Calculated properties

compound & case & method & S − S(separated reactants) at 298 K and 1 bar [J/(mol K)] & Hirshfeld group charge Q of the atoms originating from the first reactant [e] \\
\hline
reactant adduct in the vapor-phase ligand-exchange step SiHCl$_3$ + Al(C$_2$H$_5$)$_3$ → SiHCl$_2$CH$_2$CH$_3$ + Al(C$_2$H$_5$)$_2$Cl & total electron spin 0 & ωB97X-D3(BJ) & -165.6 & 0.19 \\